Computed values

| compound | space group | system | functional | remark | result |
|---|---|---|---|---|---|
| orthorhombic Si2CN4 | Aea2 | Ir_C | r²SCAN with HSE06 band edges | a charge may not be stable; the carriers may be the host's own; a further charge may be stable | most positive stable charge 2 e; lowest stable charge state -4 e |
| alpha-TeO2 | P4_12_12 | Au_i | r²SCAN with HSE06 band edges | a lower state may be missing; a further charge may be stable; the carriers may be the host's own | most positive stable charge 3 e; lowest stable charge state -1 e |
| tetragonal Al2SbAs | P-4m2 | Se_As, ordered alloy | HSE | this method missed its lab check | most positive stable charge 1 e; lowest stable charge state 0.00 e |
| BN | F-43m | Rh on B's site | DD-RSH-CAM | - | most positive stable charge 2 e; lowest stable charge state -2 e |
| cubic SrTiO3 | Pm-3m | interstitial K | HSE | a lower state may be missing; this method missed its lab check | most positive stable charge 1 e; lowest stable charge state 0.00 e |
| cubic Sc2O3 | Ia-3 | Ni on Sc's site, on the 8a site with 6 O neighbours at a mean 2.12 Å | DD-RSH-CAM | the carriers may be the host's own; a charge may not be stable; a further charge may be stable; this method missed its lab check | most positive stable charge 2 e |
| HfZrO4 | P-1 | Ba on Zr's site, an ordered alloy | DD-RSH-CAM | a further charge may be stable | most positive stable charge 4 e; lowest stable charge state -2 e |
| MgZnSe2 | P-4m2 | Cu on Mg's site, an ordered alloy | HSE | a charge may not be stable; this method missed its lab check | most positive stable charge 1 e |
| tetragonal ZrO2 | P4_2/nmc | Pd_Zr | r²SCAN with HSE06 band edges | a further charge may be stable | most positive stable charge 3 e |
| 2H-MoSe2 | - | K_i | DD-RSH-CAM | a lower state may be missing; this method missed its lab check | most positive stable charge 1 e; lowest stable charge state 0.00 e |
| rhombohedral Bi2Se3 | R-3m | Pb on Bi's site | HSE | a charge may not be stable; a further charge may be stable; this method missed its lab check | most positive stable charge 1 e; lowest stable charge state -1 e |
| cubic InAl3As4 | P-43m | Rh_Al, ordered alloy | DD-RSH-CAM | - | most positive stable charge 1 e; lowest stable charge state -2 e |
| rhombohedral LaAlO3 | - | Pd_Al | DD-RSH-CAM | - | most positive stable charge 1 e; lowest stable charge state -3 e |
| galena (PbS) | - | Cu_i | DD-RSH-CAM | a lower state may be missing; this method missed its lab check | most positive stable charge 1 e; lowest stable charge state 0.00 e |
| tetragonal GaAlSb2 | P-4m2 | Ge_Ga, ordered alloy | r²SCAN+rVV10 with HSE06 band edges | this method missed its lab check | most positive stable charge 1 e; lowest stable charge state 0.00 e |
| cubic CdTe | - | I_Te | r²SCAN+rVV10 with HSE06 band edges | this method missed its lab check | most positive stable charge 1 e; lowest stable charge state 0.00 e |